First-principles data

| Crystal | System | Functional | Remark | Result |
|---|---|---|---|---|
| Ir_1 on clean IrO2(110) | adsorbed without reacting with the surface | RPBE | the same calculation in r2SCAN+rVV10 missed its lab check; may include a change of the surface itself; the thin slab distorts | energy required to remove the adatom from the surface to vacuum as a free atom 3.45 eV |
| amorphous TiO2 film surface with an areal OH density of 4.1/nm² | bis(ethylcyclopentadienyl)ruthenium adsorbed, 1.46 nm² periodic slab model | transition-state theory on rev-vdW-DF2//r²SCAN+rVV10 | not checked against measurements; one patch of a glass that a learned potential made | Arrhenius Ea for molecular desorption at 250 °C 0.98 eV; decadic logarithm of the molecular desorption rate constant in s⁻¹ at 150 °C 5.8; decadic logarithm of the molecular desorption rate constant in s⁻¹ at 250 °C 8.1; decadic logarithm of the molecular desorption rate constant in s⁻¹ at 350 °C 9.6; decadic logarithm of the molecular desorption rate constant in s⁻¹ at 450 °C 10.7 |